| formula | symmetry | functional | average volume per atom [A^3/atom] |
|---|---|---|---|
| InAl2N3 | P3m1 | TPSS | 12.2 |